Simulation summary

According to ωB97M-V/C-PCM//B3LYP-D4, the aqueous cleavage of the Si-N bond of SiF3-N(SiH3)2 (a cluster model of silicon nitride) by HF2⁻ (2 further explicit waters, etchant at 1 mol/L, associative path) (remark: this method missed its lab check; ωB97M-V's Si-N barriers are far below those from measured etch rates) has a Gibbs energy barrier at 25 °C (largest rise from the reactants or any minimum reached first) of 53.8 kJ/mol and a log10 of the Eyring rate per bond in s⁻¹ (25 °C, 1 mol/L of etchant) of 3.4.
At the LC-ωPBE-D3(BJ)/SMD//B3LYP-D4 level, HF/H3O⁺-mediated Hf–O bond cleavage in Hf(OH)3–OZr(OH)3 in water, a cluster model of doped or mixed HfO2 (route starting with metal binding of the new group, in 1 M pre-associated etchant with 3 extra explicit solvent waters) (remark: this method missed its lab check; the metal has fewer neighbors than in many solids, so may react far more easily than its film; the metal may hold too few waters; ωB97M-V's barriers on metals are below measured ones; forms with a further bridge, which can be much lower, were left out) shows a Gibbs energy barrier at 25 °C (largest rise from the reactants or any minimum reached first) of 58.8 kJ/mol and a log10 of the Eyring rate per bond in s⁻¹ (25 °C, 1 mol/L of preassociated etchant) of 2.5.
According to ωB97M-V/C-PCM//B3LYP-D4, the aqueous cleavage of the Si-P bond of Si(OH)3-PH2 (a cluster model of phosphorus-doped silicon) by F⁻ (3 additional explicit water molecules, 1 M etchant, associative mechanism) (remark: this method missed its lab check) has a Gibbs energy barrier at 25 °C (largest rise from the reactants or any minimum reached first) of 35.1 kJ/mol and a log10 of the Eyring rate per bond in s⁻¹ (25 °C, 1 mol/L of etchant) of 6.6.
According to r2SCAN-D4/SMD//B3LYP-D4, the aqueous cleavage of the In-N bond of InF2(H2O)-NHIn(OH)2(H2O) (a cluster model of InN) by acid hydrolysis with H3O⁺ (3 further explicit waters, etchant at 1 mol/L, hydrolysis) (remark: this method missed its lab check; the metal has fewer neighbors than in many solids, so may react far more easily than its film; the metal may hold too few waters; ωB97M-V's barriers on metals are below measured ones; forms with a further bridge, which can be much lower, were left out) has a Gibbs energy barrier at 25 °C (largest rise from the reactants or any minimum reached first) of 72.3 kJ/mol and a log10 of the Eyring rate per bond in s⁻¹ (25 °C, 1 mol/L of etchant) of 0.1.
According to r2SCAN-D4/SMD//B3LYP-D4, HF- and H3O⁺-induced rupture of the Si-O linkage in the Si(C6H5)(OH)2-OSiH3 cluster (a model of a low-k film or a silane monolayer) in aqueous solution (associative alternative to the most favorable pathway found, 1 M etchant as a preformed complex, 3 added explicit waters) (remark: this method missed its lab check) has a Gibbs energy barrier at 25 °C (largest rise from the reactants or any minimum reached first) of 60.0 kJ/mol.
According to PBE0-D3(BJ)/SMD//B3LYP-D4, the aqueous cleavage of the Sn-O bond of Sn(CH3)2(OH)-OSn(OH)2CH3 (a cluster model of a tin-oxo resist) by HF with H3O⁺ (3 further explicit waters, etchant at 1 mol/L, its parts already together, a path on which the metal first binds the new group) (remark: this method missed its lab check; a lower path may exist; the metal has fewer neighbors than in many solids, so may react far more easily than its film; the metal may hold too few waters; ωB97M-V's barriers on metals are below measured ones; forms with a further bridge, which can be much lower, were left out) has a Gibbs energy barrier at 25 °C (largest rise from the reactants or any minimum reached first) of 43.4 kJ/mol and a log10 of the Eyring rate per bond in s⁻¹ (25 °C, 1 mol/L of preassociated etchant) of 5.2.
At the PBE0-D3(BJ)/SMD//B3LYP-D4 level, low-k OSG Si-O scission by HF with H3PO4 (aqueous, cluster model Si(CH3)2(OH)-OSiH3) (associative alternative to the most favorable pathway found, 1 M etchant as a preformed complex, 3 added explicit waters) (remark: this method missed its lab check) shows a Gibbs energy barrier at 25 °C (largest rise from the reactants or any minimum reached first) of 79.0 kJ/mol.
At the PBE0-D3(BJ)/SMD//B3LYP-D4 level, the breaking of the Zr-O bond by HCl(aq) in zirconium silicate modeled as the cluster Zr(OSiH3)2(OH)-OSiH3 (explicit solvation by 3 further H2O, 1 mol/L etchant with its constituents already together, a pathway other than the lowest identified, initiated by coordination of the new group to the metal) (remark: this method missed its lab check; the metal has fewer neighbors than in many solids, so may react far more easily than its film; the metal may hold too few waters; ωB97M-V's barriers on metals are below measured ones; forms with a further bridge, which can be much lower, were left out) shows a Gibbs energy barrier at 25 °C (largest rise from the reactants or any minimum reached first) of 101.0 kJ/mol.
At the LC-ωPBE-D3(BJ)/SMD//B3LYP-D4 level, the aqueous cleavage of the Si-O bond of Si(OH)2-O in the ring Si(OH)2O(SiH2O)4 (a cluster model of SiO2) by F⁻ with NH4⁺ (3 further explicit waters, etchant at 1 mol/L, its parts already together, associative path) (remark: this method missed its lab check) shows a Gibbs energy barrier at 25 °C (largest rise from the reactants or any minimum reached first) of 62.5 kJ/mol and a log10 of the Eyring rate per bond in s⁻¹ (25 °C, 1 mol/L of preassociated etchant) of 1.8.
According to ωB97M-V/C-PCM//B3LYP-D4, the reaction of the F⁻ anion with SiH2(OH)–GeH3 (model compound for SiGe) that cleaves the Si–Ge linkage in water (3 additional explicit water molecules, 1 M etchant, associative mechanism) (remark: this method missed its lab check; rough, as its top isn't a saddle; ωB97M-V's barriers for Ge and SiGe are far above those from measured etch rates) has a Gibbs energy barrier at 25 °C (largest rise from the reactants or any minimum reached first) of 29.9 kJ/mol and a log10 of the Eyring rate per bond in s⁻¹ (25 °C, 1 mol/L of etchant) of 7.5.
According to ωB97M-V/SMD//B3LYP-D4, the H3PO4-assisted hydrolysis of the Si–N bond of SiF2-NH in the SiF2NH(SiH2NH) ring (a silicon nitride cluster model) in aqueous solution (3 extra explicit H2O, [etchant] = 1 M, associative alternative to the lowest pathway found) (remark: this method missed its lab check; ωB97M-V's Si-N barriers are far below those from measured etch rates) has a Gibbs energy barrier at 25 °C (largest rise from the reactants or any minimum reached first) of 83.6 kJ/mol.
At the ωB97M-V/C-PCM//B3LYP-D4 level, aqueous-phase scission of the cadmium–sulfur bond in Cd(OH)(H2O)2-SH (a molecular model for CdS) by HBr (route starting with metal binding of the new group, in 1 M pre-associated etchant with 3 extra explicit solvent waters) (remark: this method missed its lab check; the metal has fewer neighbors than in many solids, so may react far more easily than its film; the metal may hold too few waters; ωB97M-V's barriers on metals are below measured ones) shows a Gibbs energy barrier at 25 °C (largest rise from the reactants or any minimum reached first) of 49.2 kJ/mol and a log10 of the Eyring rate per bond in s⁻¹ (25 °C, 1 mol/L of preassociated etchant) of 4.2.
According to ωB97M-V/C-PCM//B3LYP-D4, the aqueous oxidation of the Ge-H bond of GeH2(GeH3)-H (a cluster model of germanium) by H2O2 with F⁻ (3 further explicit waters, etchant at 1 mol/L, its parts already together, one-step oxidation) (remark: this method missed its lab check; B3LYP-D4 and ωB97M-V disagree, so the saddle may be misplaced; probably too high, as this functional overestimates saddles with a long O-O bond; ωB97M-V's barriers for Ge and SiGe are far above those from measured etch rates) has a Gibbs energy barrier at 25 °C (largest rise from the reactants or any minimum reached first) of 177.3 kJ/mol and a log10 of the Eyring rate per bond in s⁻¹ (25 °C, 1 mol/L of preassociated etchant) of -18.3.
At the ωB97M-V/C-PCM//B3LYP-D4 level, the aqueous-phase hydrolysis of the In-P linkage by H3O⁺ in the InCl2(H2O)-PH2 cluster representing InP (extra explicit H2O: 3, etchant: 1 mol/L, reaction type: hydrolysis) (remark: this method missed its lab check; the metal has fewer neighbors than in many solids, so may react far more easily than its film; the metal may hold too few waters; ωB97M-V's barriers on metals are below measured ones) shows a Gibbs energy barrier at 25 °C (largest rise from the reactants or any minimum reached first) of 59.7 kJ/mol and a log10 of the Eyring rate per bond in s⁻¹ (25 °C, 1 mol/L of etchant) of 2.3.
According to r2SCAN-D4/SMD//B3LYP-D4, Si(NHSiH3)2(OH)-NHSiH3 + H2O2 (O-O intact) in aqueous solution, Si-N bond cleavage (silicon nitride cluster model) (3 extra explicit H2O, [etchant] = 1 M, associative alternative to the lowest pathway found) (remark: this method missed its lab check; ωB97M-V's Si-N barriers are far below those from measured etch rates) has a Gibbs energy barrier at 25 °C (largest rise from the reactants or any minimum reached first) of 86.9 kJ/mol.
At the r2SCAN-D4/SMD//B3LYP-D4 level, the aqueous cleavage of the Al-P bond of Al(OH)2(H2O)-PH2 (a cluster model of AlP) by water (3 further explicit waters, in pure water, hydrolysis) (remark: this method missed its lab check; the metal has fewer neighbors than in many solids, so may react far more easily than its film; the metal may hold too few waters; ωB97M-V's barriers on metals are below measured ones) shows a Gibbs energy barrier at 25 °C (largest rise from the reactants or any minimum reached first) of 47.2 kJ/mol and a log10 of the Eyring rate per bond in s⁻¹ (25 °C, in pure water) of 4.5.
According to LC-ωPBE-D3(BJ)/SMD//B3LYP-D4, the F⁻-mediated oxidation of the Si-H linkage of cluster Si(GeH3)3-H (SiGe model) by H2O2 in H2O (multi-step oxidation pathway, 3 extra explicit waters, 1 mol L⁻¹ pre-associated etchant) (remark: this method missed its lab check) has a Gibbs energy barrier at 25 °C (largest rise from the reactants or any minimum reached first) of 157.9 kJ/mol and a log10 of the Eyring rate per bond in s⁻¹ (25 °C, 1 mol/L of preassociated etchant) of -14.9.
At the ωB97M-V/SMD//B3LYP-D4 level, the aqueous cleavage of the Si-H bond of Si(SiH3)(OH)2-H (a cluster model of silicon) by water (helped by H3PO4) (3 further explicit waters, etchant at 1 mol/L, associative path) (remark: this method missed its lab check) shows a Gibbs energy barrier at 25 °C (largest rise from the reactants or any minimum reached first) of 94.5 kJ/mol, a log10 of the Eyring rate per bond in s⁻¹ (25 °C, 1 mol/L of etchant) of -3.8 and a log10 of the second-order Eyring rate constant per bond in L mol⁻¹ s⁻¹ (25 °C, dilute limit) of -3.8.
According to ωB97M-V/C-PCM//B3LYP-D4, Si–Si bond oxidation in SiH(SiH3)2-SiH3 (Si cluster model) by aqueous HO2⁻ (1 M etchant, +4 explicit H2O, multi-step oxidation) (remark: this method missed its lab check) has a Gibbs energy barrier at 25 °C (largest rise from the reactants or any minimum reached first) of 44.4 kJ/mol and a log10 of the Eyring rate per bond in s⁻¹ (25 °C, 1 mol/L of etchant) of 5.0.
At the PBE0-D3(BJ)/SMD//B3LYP-D4 level, the In(OH)2(H2O)-AsH2 + H2O2 reaction in water (In–As bond oxidation, cluster model of InAs) (1 further explicit water, etchant at 1 mol/L, a second alternative to the lowest path found, multistep oxidation) (remark: this method missed its lab check; the metal has fewer neighbors than in many solids, so may react far more easily than its film; the metal may hold too few waters; ωB97M-V's barriers on metals are below measured ones) shows a Gibbs energy barrier at 25 °C (largest rise from the reactants or any minimum reached first) of 126.1 kJ/mol.
At the ωB97M-V/C-PCM//B3LYP-D4 level, hydrolysis of Al(OH)2(H2O)–NHAl(OH)2(H2O) (a cluster mimicking AlN) at the Al–N bond promoted by NH3(aq) (extra explicit H2O: 3, etchant: 1 mol/L, reaction type: hydrolysis) (remark: this method missed its lab check; the metal has fewer neighbors than in many solids, so may react far more easily than its film; the metal may hold too few waters; ωB97M-V's barriers on metals are below measured ones; forms with a further bridge, which can be much lower, were left out) shows a Gibbs energy barrier at 25 °C (largest rise from the reactants or any minimum reached first) of 36.1 kJ/mol and a log10 of the Eyring rate per bond in s⁻¹ (25 °C, 1 mol/L of etchant) of 6.5.
According to r2SCAN-D4/SMD//B3LYP-D4, the aqueous-phase hydrolysis of the Si-Ge linkage by water in the SiH2(GeH3)-GeH3 cluster representing SiGe (neat H₂O, direct path not via an adduct, 4 added explicit H₂O) (remark: this method missed its lab check; ωB97M-V's barriers for Ge and SiGe are far above those from measured etch rates) has a Gibbs energy barrier at 25 °C (largest rise from the reactants or any minimum reached first) of 115.8 kJ/mol and a log10 of the Eyring rate per bond in s⁻¹ (25 °C, in pure water) of -7.5.
According to PBE0-D3(BJ)/SMD//B3LYP-D4, the cleavage of the Si–Ge bond by aqueous NH2O⁻ in the SiH2(OH)-GeH3 cluster model of SiGe (3 additional explicit water molecules, 1 M etchant, associative mechanism) (remark: this method missed its lab check; ωB97M-V's barriers for Ge and SiGe are far above those from measured etch rates) has a Gibbs energy barrier at 25 °C (largest rise from the reactants or any minimum reached first) of 33.7 kJ/mol and a log10 of the Eyring rate per bond in s⁻¹ (25 °C, 1 mol/L of etchant) of 6.9.
According to PBE0-D3(BJ)/SMD//B3LYP-D4, the aqueous cleavage of the Ge-Ge bond of GeH(GeH3)2-GeH3 (a cluster model of germanium) by HF with H3O⁺ (3 additional explicit waters, 1 M preassociated etchant, dissociative mechanism) (remark: this method missed its lab check; ωB97M-V's barriers for Ge and SiGe are far above those from measured etch rates) has a Gibbs energy barrier at 25 °C (largest rise from the reactants or any minimum reached first) of 170.5 kJ/mol and a log10 of the Eyring rate per bond in s⁻¹ (25 °C, 1 mol/L of preassociated etchant) of -17.1.